low-density amorphous InGaZnO4 (5.24 g/cm³) with one O atom replaced by N, original O-site coordination: Ga, Zn and In at 1.83, 1.98 and 2.05 Å, respectively by r2SCAN (remark: a learned potential made the glass; not checked against measurements, and a related check on crystals missed; a single hole may be bound too weakly; one site in one model) => transition level below conduction band (0/-1) 0.59 eV, transition level above valence band (0/-1) 0.75 eV